Calculated properties

Mg3Ti2 in R-3m, on the lattice of Mg3Hf2 by DFT-r2SCAN => D(E) averaged from about 0.2 eV below to about 0.2 eV above E_F 0.724 states/eV per atom
La3SnP4 in Pm-3m by PET-OMAD-S (machine-learned potential) => enthalpy of formation -1.03 eV/atom
V2TaSn intermetallic in Cmcm, #63, -2.25% biaxial strain parallel to (001) by PBEsol+DMFT => highest long-lived on-site d-electron moment in the paramagnetic (PM) phase 0.411 Bohr magnetons, largest instantaneous d-shell magnetic moment 1.934 Bohr magnetons, effective mass enhancement 1.450
BaCF in C2/m, #12, (001) biaxial strain, ε_∥ = +2.4%, ε_⊥ = 0 by HSE06+BSE => binding energy E_b of the lowest-energy direct exciton 1.322 eV, energy of the lowest optically active exciton 4.075 eV, n(589 nm) with excitonic effects 1.761